First-principles data

At the r²SCAN level, neutral rhodium on the platinum site (Rh(Pt)) (site 5 of 5) in WRhPt14 [P4/mmm, no. 123] (32-atom simulation cell, with respect to the elemental phases) shows a defect formation energy of 0.0 eV. According to rMS-RPBEl, a neutral oxygen interstitial (O(i)) in ordered Sn0.375Si0.625 [Pm, no. 6] (Sn-rich case, periodic cell with 32 atoms) (remark: doubtful: it includes the strain energy of another functional's geometry) has a defect formation energy of -2.4 eV. According to PET-OMAD-S (machine-learned potential), neutral lanthanum on the rhodium site (La(Rh)) in La4Rh3 [I-43d, no. 220] (La-rich case, periodic cell with 28 atoms) has a defect formation energy of 0.5 eV. According to OFR2, a neutral hydrogen interstitial (H(i)) in Pd12In3Sb [P4/mmm, no. 123] (32-atom simulation cell, with respect to the elemental phases) (remark: doubtful: it includes the strain energy of another functional's geometry) has a defect formation energy of -0.4 eV. At the PET-MAD-S 1.6 (machine-learned potential) level, a neutral Po vacancy in K2Po [Fm-3m] (24-atom cell, Po-rich) shows a defect formation energy of 3.8 eV. According to vdW-DF-C09, neutral magnesium on the palladium site (Mg(Pd)) in MgPd2Ga [P4/mmm, no. 123] (32-atom simulation cell, with respect to the elemental phases) (remark: doubtful: it includes the strain energy of another functional's geometry) has a defect formation energy of 1.3 eV. According to HSE, a neutral H interstitial in LaYFe2CGe2 [Cm] (28-atom cell, from the pure elements) (remark: doubtful: it includes the strain energy of another functional's geometry) has a defect formation energy of -0.1 eV. According to rVV10, a neutral tin self-interstitial (Sn(i)) in ZrSn3SSe7 [P1, no. 1] (24-atom simulation cell, with respect to the elemental phases) (remark: doubtful) has a defect formation energy of -0.4 eV. According to optB88-vdW, neutral aluminum on the titanium site (Al(Ti)) in D019 TiAl3 (Ti-rich case, periodic cell with 48 atoms) (remark: doubtful: it includes the strain energy of another functional's geometry) has a defect formation energy of 1.9 eV. According to r2SCAN+SOC, neutral copper on the arsenic site (Cu(As)) (site 2 of 3) in Sr2Cu6As5 [I4/mmm, no. 139] (26-atom simulation cell, with respect to the elemental phases) (remark: doubtful: it includes the strain energy of another functional's geometry) has a defect formation energy of 0.9 eV. According to vdW-DF2, a neutral Zr vacancy in HfZrAu2Ge4 [P4mm] (32-atom cell, from the pure elements) (remark: doubtful: it includes the strain energy of another functional's geometry) has a defect formation energy of 1.8 eV. According to vdW-DF-C09, a neutral Te-on-Ge antisite (site 1 of 3) in SnGeTe2 [C2] (36-atom cell, from the pure elements) (remark: doubtful: it includes the strain energy of another functional's geometry) has a defect formation energy of 0.8 eV.